Relaxed structures from a DFT study of Bi on W's site at the ⟨100⟩ edge dislocation in W (Im-3m)

They can include metastable forms and reference structures, such as a clean host or a free molecule. Learned potentials proposed many of the starting structures, and made any amorphous part.

The defect in the dipole's cell (BiW587), relaxed in PBEsol with the first 376 atoms held:
588
Lattice="33.445 0 0 0.0809 31.2054 2.2307 0 0 8.9226" pbc="T T T"
W 2.45 0.112 2.232
W 15.821 0.064 2.232
W 5.795 0.27 2.232
W 12.425 0.322 2.232
W 9.115 0.389 2.233
W 20.968 1.888 2.232
W 27.504 1.912 2.231
W 30.802 2.045 2.232
W 17.658 2.068 2.232
W 0.664 2.185 2.232
W 3.999 2.333 2.232
W 14.274 2.309 2.232
W 7.396 2.539 2.232
W 10.779 2.627 2.232
W 22.636 4.068 2.231
W 25.859 4.076 2.231
W 19.402 4.161 2.232
W 29.096 4.163 2.231
W 16.137 4.323 2.232
W 32.348 4.284 2.231
W 2.171 4.414 2.232
W 12.809 4.541 2.233
W 5.481 4.56 2.232
W 8.957 4.834 2.232
W 21.084 6.326 2.231
W 24.266 6.288 2.231
W 27.449 6.329 2.231
W 17.896 6.437 2.232
W 30.641 6.422 2.231
W 0.392 6.541 2.232
W 14.69 6.59 2.232
W 3.595 6.667 2.232
W 11.393 6.681 2.233
W 6.807 6.814 2.232
W 22.718 8.534 2.231
W 25.854 8.534 2.232
W 19.59 8.608 2.232
W 28.993 8.598 2.231
W 16.487 8.743 2.232
W 32.126 8.707 2.232
W 1.792 8.837 2.232
W 13.454 8.913 2.232
W 4.85 8.987 2.232
W 7.802 9.185 2.233
W 10.563 9.183 2.232
W 21.205 10.814 2.231
W 24.3 10.77 2.231
W 27.401 10.803 2.231
W 18.135 10.932 2.232
W 30.495 10.9 2.231
W 0.12 11.032 2.232
W 15.109 11.109 2.232
W 3.159 11.185 2.232
W 12.132 11.34 2.232
W 6.156 11.366 2.233
W 9.147 11.52 2.232
W 31.969 13.237 2.232
W 16.683 13.304 2.232
W 1.557 13.392 2.232
W 13.679 13.516 2.232
W 4.576 13.559 2.232
W 7.603 13.698 2.233
W 10.657 13.694 2.232
W 33.437 15.603 2.232
W 15.21 15.702 2.232
W 3.022 15.76 2.233
W 6.063 15.893 2.233
W 9.124 15.944 2.233
W 12.184 15.875 2.233
W 1.46 17.969 2.232
W 4.512 18.101 2.233
W 13.72 18.072 2.232
W 7.584 18.179 2.233
W 10.661 18.172 2.233
W 2.935 20.306 2.233
W 6.028 20.403 2.233
W 9.13 20.437 2.233
W 12.224 20.392 2.233
W 4.436 22.608 2.233
W 7.576 22.673 2.232
W 10.712 22.672 2.233
W 2.789 24.784 2.233
W 5.981 24.877 2.233
W 9.164 24.918 2.233
W 12.345 24.88 2.233
W 1.082 26.922 2.233
W 4.334 27.044 2.233
W 14.027 27.045 2.232
W 7.571 27.131 2.233
W 10.794 27.138 2.233
W 2.628 29.161 2.232
W 5.926 29.295 2.233
W 12.462 29.318 2.232
W 9.198 29.371 2.233
W 17.608 31.142 2.232
W 30.98 31.095 2.232
W 0.782 0.036 4.463
W 4.119 0.189 4.463
W 14.101 0.205 4.463
W 7.46 0.346 4.463
W 10.766 0.388 4.463
W 19.317 1.969 4.462
W 29.15 1.976 4.462
W 32.454 2.115 4.462
W 15.971 2.182 4.463
W 2.324 2.257 4.463
W 5.684 2.424 4.463
W 12.457 2.529 4.462
W 9.075 2.605 4.463
W 21.022 4.102 4.462
W 24.245 4.059 4.462
W 27.475 4.113 4.462
W 17.77 4.238 4.462
W 30.719 4.221 4.462
W 0.532 4.348 4.462
W 14.488 4.428 4.463
W 3.808 4.481 4.462
W 7.179 4.674 4.463
W 10.594 4.912 4.462
W 22.674 6.297 4.462
W 25.855 6.3 4.462
W 19.489 6.374 4.462
W 29.042 6.37 4.462
W 16.29 6.512 4.463
W 32.237 6.48 4.462
W 1.988 6.603 4.462
W 5.187 6.731 4.463
W 13.061 6.655 4.463
W 8.479 6.904 4.462
W 24.284 8.525 4.462
W 21.151 8.563 4.462
W 27.423 8.559 4.462
W 30.56 8.65 4.462
W 18.032 8.67 4.462
W 0.24 8.77 4.463
W 14.951 8.826 4.463
W 3.329 8.908 4.463
W 11.968 9.009 4.462
W 6.335 9.067 4.464
W 9.197 9.36 4.463
W 22.75 10.782 4.462
W 25.85 10.777 4.462
W 28.95 10.845 4.462
W 19.666 10.865 4.462
W 16.614 11.014 4.463
W 32.033 10.962 4.462
W 1.644 11.107 4.463
W 13.614 11.212 4.463
W 4.661 11.273 4.463
W 7.637 11.475 4.463
W 10.658 11.481 4.463
W 18.192 13.211 4.462
W 30.446 13.166 4.462
W 0.043 13.313 4.463
W 15.179 13.408 4.463
W 3.068 13.475 4.463
W 6.085 13.639 4.463
W 12.176 13.619 4.463
W 9.13 13.722 4.463
W 1.507 15.683 4.463
W 4.54 15.831 4.463
W 13.7 15.797 4.463
W 7.59 15.933 4.464
W 10.656 15.926 4.463
W 2.984 18.04 4.463
W 12.194 18.133 4.463
W 6.046 18.15 4.464
W 9.123 18.187 4.464
W 4.48 20.361 4.463
W 7.579 20.429 4.463
W 10.68 20.424 4.464
W 2.869 22.557 4.463
W 6.007 22.647 4.463
W 12.279 22.643 4.463
W 9.146 22.681 4.463
W 4.387 24.836 4.464
W 7.574 24.906 4.463
W 10.756 24.91 4.463
W 2.711 26.986 4.463
W 5.955 27.093 4.463
W 9.185 27.148 4.463
W 12.408 27.104 4.463
W 0.975 29.091 4.463
W 4.28 29.231 4.463
W 14.113 29.237 4.463
W 7.566 29.345 4.463
W 10.829 29.363 4.463
W 32.647 31.17 4.463
W 2.45 0.112 6.693
W 15.821 0.064 6.694
W 5.795 0.27 6.694
W 12.425 0.322 6.694
W 9.115 0.389 6.694
W 20.968 1.888 6.693
W 27.504 1.912 6.693
W 30.802 2.045 6.693
W 17.658 2.068 6.693
W 0.664 2.185 6.693
W 3.999 2.333 6.693
W 14.274 2.309 6.694
W 7.396 2.539 6.694
W 10.779 2.627 6.694
W 22.636 4.068 6.693
W 25.859 4.076 6.693
W 19.402 4.161 6.693
W 29.096 4.163 6.693
W 16.137 4.323 6.693
W 32.348 4.284 6.693
W 2.171 4.414 6.693
W 12.809 4.541 6.694
W 5.481 4.56 6.694
W 8.957 4.834 6.694
W 21.084 6.326 6.693
W 24.266 6.288 6.693
W 27.449 6.329 6.693
W 17.896 6.437 6.693
W 30.641 6.422 6.693
W 0.392 6.541 6.693
W 14.69 6.59 6.693
W 3.595 6.667 6.693
W 11.393 6.681 6.694
W 6.807 6.814 6.693
W 22.718 8.534 6.693
W 25.854 8.534 6.693
W 19.59 8.608 6.693
W 28.993 8.598 6.693
W 16.487 8.743 6.693
W 32.126 8.707 6.693
W 1.792 8.837 6.693
W 13.454 8.913 6.693
W 4.85 8.987 6.694
W 7.802 9.185 6.694
W 10.563 9.183 6.694
W 21.205 10.814 6.693
W 24.3 10.77 6.692
W 27.401 10.803 6.693
W 18.135 10.932 6.693
W 30.495 10.9 6.693
W 0.12 11.032 6.693
W 15.109 11.109 6.693
W 3.159 11.185 6.693
W 12.132 11.34 6.693
W 6.156 11.366 6.694
W 9.147 11.52 6.694
W 31.969 13.237 6.693
W 16.683 13.304 6.693
W 1.557 13.392 6.693
W 13.679 13.516 6.694
W 4.576 13.559 6.694
W 7.603 13.698 6.694
W 10.657 13.694 6.694
W 33.437 15.603 6.694
W 15.21 15.702 6.693
W 3.022 15.76 6.694
W 6.063 15.893 6.694
W 9.124 15.944 6.694
W 12.184 15.875 6.694
W 1.46 17.969 6.694
W 4.512 18.101 6.694
W 13.72 18.072 6.694
W 7.584 18.179 6.694
W 10.661 18.172 6.694
W 2.935 20.306 6.694
W 6.028 20.403 6.694
W 9.13 20.437 6.694
W 12.224 20.392 6.694
W 4.436 22.608 6.694
W 7.576 22.673 6.694
W 10.712 22.672 6.694
W 2.789 24.784 6.694
W 5.981 24.877 6.694
W 9.164 24.918 6.694
W 12.345 24.88 6.694
W 1.082 26.922 6.694
W 4.334 27.044 6.694
W 14.027 27.045 6.694
W 7.571 27.131 6.694
W 10.794 27.138 6.694
W 2.628 29.161 6.694
W 5.926 29.295 6.694
W 12.462 29.318 6.694
W 9.198 29.371 6.694
W 17.608 31.142 6.693
W 30.98 31.095 6.693
W 0.782 0.036 8.924
W 4.119 0.189 8.924
W 14.101 0.205 8.925
W 7.46 0.346 8.925
W 10.766 0.388 8.925
W 19.317 1.969 8.924
W 29.15 1.976 8.924
W 32.454 2.115 8.924
W 15.971 2.182 8.924
W 2.324 2.257 8.924
W 5.684 2.424 8.925
W 12.457 2.529 8.924
W 9.075 2.605 8.925
W 21.022 4.102 8.924
W 24.245 4.059 8.924
W 27.475 4.113 8.924
W 17.77 4.238 8.924
W 30.719 4.221 8.924
W 0.532 4.348 8.924
W 14.488 4.428 8.925
W 3.808 4.481 8.924
W 7.179 4.674 8.924
W 10.594 4.912 8.924
W 22.674 6.297 8.924
W 25.855 6.3 8.924
W 19.489 6.374 8.924
W 29.042 6.37 8.923
W 16.29 6.512 8.924
W 32.237 6.48 8.924
W 1.988 6.603 8.924
W 5.187 6.731 8.925
W 13.061 6.655 8.925
W 8.479 6.904 8.924
W 24.284 8.525 8.924
W 21.151 8.563 8.924
W 27.423 8.559 8.924
W 30.56 8.65 8.924
W 18.032 8.67 8.924
W 0.24 8.77 8.924
W 14.951 8.826 8.924
W 3.329 8.908 8.924
W 11.968 9.009 8.924
W 6.335 9.067 8.925
W 9.196 9.36 8.925
W 22.75 10.782 8.924
W 25.85 10.777 8.924
W 28.95 10.845 8.924
W 19.666 10.865 8.924
W 16.614 11.014 8.925
W 32.033 10.962 8.924
W 1.644 11.107 8.925
W 13.614 11.212 8.924
W 4.661 11.273 8.925
W 7.637 11.475 8.925
W 10.658 11.481 8.925
W 18.192 13.211 8.924
W 30.446 13.166 8.924
W 0.043 13.313 8.925
W 15.179 13.408 8.924
W 3.068 13.475 8.924
W 6.085 13.639 8.925
W 12.176 13.619 8.925
W 9.13 13.722 8.925
W 1.507 15.683 8.924
W 4.54 15.831 8.924
W 13.7 15.797 8.924
W 7.59 15.933 8.924
W 10.656 15.926 8.924
W 2.984 18.04 8.924
W 12.194 18.133 8.924
W 6.046 18.15 8.924
W 9.123 18.187 8.924
W 4.48 20.361 8.924
W 7.579 20.429 8.924
W 10.68 20.424 8.924
W 2.869 22.557 8.924
W 6.007 22.647 8.924
W 12.279 22.643 8.924
W 9.146 22.681 8.924
W 4.387 24.836 8.924
W 7.574 24.906 8.924
W 10.756 24.91 8.924
W 2.711 26.986 8.924
W 5.955 27.093 8.924
W 9.185 27.148 8.924
W 12.408 27.104 8.924
W 0.975 29.091 8.924
W 4.28 29.231 8.924
W 14.113 29.237 8.924
W 7.566 29.345 8.924
W 10.829 29.363 8.924
W 32.647 31.17 8.924
W 24.238 1.826 2.231
W 22.77 13.034 2.23
W 25.847 13.027 2.23
W 19.712 13.133 2.232
W 28.917 13.105 2.232
W 21.249 15.333 2.227
W 24.308 15.261 2.232
W 27.369 15.314 2.227
W 30.408 15.445 2.232
W 18.222 15.501 2.232
W 22.778 17.513 2.233
W 25.831 17.506 2.234
W 28.855 17.648 2.227
W 19.756 17.688 2.228
W 31.874 17.811 2.232
W 16.749 17.896 2.231
W 24.297 19.672 2.24
W 21.307 19.849 2.233
W 27.283 19.833 2.239
W 30.279 20.015 2.23
W 18.321 20.085 2.229
W 33.314 20.17 2.232
W 15.292 20.268 2.232
W 28.608 22.215 2.229
W 19.971 22.269 2.231
W 31.654 22.361 2.232
W 1.31 22.496 2.233
W 16.932 22.45 2.231
W 13.835 22.594 2.231
W 21.949 24.422 2.249
W 26.649 24.409 2.231
W 29.87 24.528 2.231
W 18.71 24.598 2.23
W 33.051 24.661 2.234
W 15.524 24.764 2.231
W 28.017 26.631 2.248
W 31.278 26.789 2.233
W 17.289 26.876 2.233
W 22.571 28.636 2.232
W 26.014 28.614 2.229
W 19.143 28.905 2.237
W 29.449 28.872 2.234
W 32.768 29.023 2.231
W 15.771 29.137 2.232
W 24.311 30.789 2.223
W 20.988 30.921 2.233
W 27.624 30.919 2.231
W 22.878 21.968 2.272
W 25.679 21.983 2.297
W 24.194 26.333 2.318
W 20.599 26.649 2.261
W 22.608 1.845 4.464
W 25.866 1.849 4.463
W 24.308 13.018 4.462
W 21.237 13.074 4.462
W 27.384 13.057 4.462
W 22.776 15.281 4.462
W 25.841 15.273 4.462
W 19.732 15.407 4.462
W 28.891 15.373 4.462
W 31.924 15.521 4.463
W 16.716 15.6 4.462
W 24.305 17.491 4.462
W 21.257 17.58 4.462
W 27.351 17.561 4.462
W 30.366 17.726 4.463
W 18.251 17.79 4.462
W 33.388 17.891 4.463
W 15.238 17.991 4.462
W 22.781 19.718 4.462
W 25.803 19.724 4.462
W 28.781 19.925 4.462
W 19.815 19.973 4.463
W 31.792 20.094 4.463
W 1.399 20.241 4.463
W 16.813 20.181 4.462
W 13.762 20.338 4.462
W 24.247 21.872 4.463
W 21.439 22.143 4.462
W 27.128 22.128 4.462
W 30.117 22.293 4.463
W 18.458 22.362 4.462
W 33.198 22.431 4.463
W 15.388 22.53 4.463
W 24.921 24.423 4.465
W 20.326 24.49 4.462
W 28.248 24.461 4.462
W 31.453 24.597 4.463
W 1.196 24.725 4.463
W 17.125 24.685 4.462
W 13.935 24.831 4.462
W 22.397 26.435 4.461
W 26.324 26.551 4.463
W 29.65 26.719 4.462
W 18.945 26.769 4.463
W 32.906 26.858 4.463
W 15.655 26.966 4.463
W 24.301 28.568 4.462
W 20.887 28.762 4.462
W 27.765 28.782 4.462
W 17.452 29.023 4.462
W 31.114 28.95 4.462
W 22.658 30.837 4.462
W 25.958 30.831 4.462
W 19.305 31.023 4.462
W 29.307 31.017 4.462
W 25.679 21.987 6.627
W 24.188 26.332 6.604
W 24.238 1.826 6.693
W 22.77 13.034 6.694
W 25.847 13.027 6.694
W 19.712 13.134 6.693
W 28.917 13.104 6.692
W 21.249 15.333 6.697
W 24.308 15.261 6.692
W 27.369 15.314 6.697
W 30.408 15.445 6.693
W 18.222 15.5 6.693
W 22.779 17.513 6.691
W 25.831 17.506 6.69
W 28.855 17.648 6.697
W 19.756 17.688 6.696
W 31.874 17.811 6.693
W 16.749 17.896 6.694
W 24.298 19.672 6.685
W 21.307 19.849 6.691
W 27.282 19.834 6.685
W 30.279 20.015 6.696
W 18.321 20.086 6.695
W 33.314 20.17 6.693
W 15.292 20.268 6.693
W 22.877 21.965 6.653
W 28.609 22.215 6.696
W 19.971 22.27 6.694
W 31.654 22.362 6.693
W 1.31 22.496 6.694
W 16.932 22.45 6.694
W 13.835 22.594 6.694
W 21.948 24.421 6.674
W 26.65 24.411 6.694
W 29.871 24.528 6.695
W 18.71 24.598 6.694
W 33.051 24.661 6.692
W 15.524 24.765 6.693
W 20.599 26.649 6.663
W 28.019 26.631 6.676
W 31.278 26.789 6.692
W 17.288 26.876 6.692
W 22.57 28.636 6.691
W 26.014 28.614 6.695
W 19.143 28.905 6.687
W 29.449 28.872 6.691
W 32.768 29.023 6.694
W 15.771 29.137 6.694
W 24.311 30.789 6.701
W 20.988 30.921 6.691
W 27.624 30.919 6.693
W 22.607 1.845 8.922
W 25.866 1.849 8.923
W 24.308 13.021 8.923
W 21.237 13.074 8.923
W 27.384 13.057 8.923
W 22.777 15.284 8.923
W 25.842 15.276 8.923
W 19.733 15.409 8.924
W 28.891 15.373 8.924
W 31.924 15.522 8.924
W 16.715 15.601 8.924
W 24.305 17.491 8.923
W 21.273 17.604 8.923
W 27.336 17.584 8.924
W 30.36 17.727 8.924
W 18.257 17.79 8.924
W 33.387 17.892 8.924
W 15.239 17.991 8.924
W 22.823 19.773 8.924
W 25.77 19.773 8.923
W 28.767 19.942 8.924
W 19.827 19.988 8.924
W 31.788 20.095 8.924
W 1.398 20.241 8.925
W 16.817 20.184 8.924
W 13.763 20.338 8.924
W 21.484 22.14 8.925
W 27.099 22.117 8.923
W 30.11 22.286 8.924
W 18.48 22.361 8.923
W 33.197 22.431 8.924
W 15.393 22.529 8.924
Bi 24.295 22.482 8.924
W 20.32 24.495 8.924
W 28.288 24.455 8.924
W 31.46 24.594 8.924
W 1.199 24.724 8.924
W 17.125 24.683 8.924
W 13.935 24.831 8.924
W 24.294 25.173 8.922
W 26.401 26.525 8.924
W 22.188 26.551 8.923
W 29.664 26.718 8.924
W 18.93 26.772 8.924
W 32.909 26.856 8.924
W 15.653 26.966 8.924
W 24.307 28.487 8.923
W 20.813 28.794 8.923
W 27.785 28.779 8.923
W 17.449 29.025 8.924
W 31.117 28.952 8.924
W 22.66 30.826 8.923
W 25.961 30.823 8.923
W 19.289 31.034 8.924
W 29.309 31.017 8.924
